DFT results

Compound	Space group	Theory	Remark	Result
orthorhombic palladium tetrafluoride (PdF4)	Fdd2	optB88-vdW//rev-vdW-DF2	not checked against measurements; counts from a falsely ferromagnetic state of an element	ΔGf(200 °C) from Pd(s) and F2(g, 1 bar), harmonic approximation -0.983 eV atom⁻¹; ΔGf(300 °C) from Pd(s) and F2(g, 1 bar), harmonic approximation -0.918 eV atom⁻¹; ΔGf(400 °C) from Pd(s) and F2(g, 1 bar), harmonic approximation -0.854 eV atom⁻¹
tetragonal tantalum phosphide (TaP)	I41md	r2SCAN+rVV10//rev-vdW-DF2	not checked against measurements	formation free energy at 200 °C with harmonic phonons, referenced to solid Ta and black phosphorus -1.005 eV atom⁻¹; formation free energy at 300 °C with harmonic phonons, referenced to solid Ta and black phosphorus -0.996 eV atom⁻¹; formation free energy at 400 °C with harmonic phonons, referenced to solid Ta and black phosphorus -0.988 eV atom⁻¹
Rh5B4	P63/mmc	r2SCAN+rVV10//rev-vdW-DF2	not checked against measurements; has imaginary modes	free energy of formation at 200 °C from harmonic phonons -0.441 eV atom⁻¹; free energy of formation at 300 °C from harmonic phonons -0.446 eV atom⁻¹; free energy of formation at 400 °C from harmonic phonons -0.451 eV atom⁻¹
α-diplatinum silicide	-	rev-vdW-DF2	not checked against measurements	free energy of formation at 200 °C from harmonic phonons -0.666 eV atom⁻¹; free energy of formation at 300 °C from harmonic phonons -0.665 eV atom⁻¹; free energy of formation at 400 °C from harmonic phonons -0.665 eV atom⁻¹